At the r²SCAN linear response, Monte Carlo level, FeAgSe2 (Pna21) (transition: Néel) shows a linear-response Néel temperature TN of 870 K. According to HSE, LuLaO3 (Cmcm) has an E_f of -3.52 eV per atom. At the r²SCAN+rVV10 level, Al3SbSe4 (C2/m) shows an E_f of -0.80 eV per atom. At the HSE level, ordered Na0.25Li0.75Cl (I-42m) shows an E_f of -1.93 eV per atom. At the r²SCAN+rVV10 level, rhombohedral Al4C3 (R-3m) shows a net magnetic moment μ of 0.00 μ_B/atom. At the r²SCAN+U level, Fe6Na3O10 (Pna21) shows an E_f of -1.68 eV per atom. At the HSE level, CrMn3O6 (Ia-3) shows a net magnetic moment μ of 0.00 μ_B/atom. According to r²SCAN, CrK2O4 (P-3m1) has a weight fraction released as O2 in the first step of 7.2 %. At the r²SCAN level, beta-Co2O3H3Cl shows a net magnetic moment μ of 0.33 μ_B/atom. According to r²SCAN, Tl3Hg3Ca2 (Im-3m) has an E_f of -0.34 eV per atom. At the r²SCAN level, Zn2GeON2 (Cmc21) shows a density ρ of 5.97 g/cc, a decomposition energy (negative if stable) of 18 meV per atom and a cohesive energy of 3.96 eV per atom. At the r²SCAN+rVV10 level, gamma-FeO2H (Cmc21) shows a net magnetic moment μ of 0.00 μ_B/atom. At the r²SCAN level, W2EuSi2N (P4/mmm) shows a volume of 15.8 Å3/atom. According to r²SCAN, Ag4Y5KO10 (R-3m) has a density ρ of 5.44 g/cc and a decomposition energy (negative if stable) of 2 meV per atom. According to r²SCAN+rVV10, PtNa2S2 (Cmc21) has an E_f of -1.01 eV per atom. At the r²SCAN level, ZrMnAs (Pnma) shows a site magnetic moment (max.) of 3.19 Bohr magnetons, a net magnetization of 0.00 T, a spin polarization ratio at the Fermi energy (absolute value) of 0.0 % and a magnetic energy difference ΔE = E_other − EFM (lowest-energy other order) of -28 meV per magnetic atom.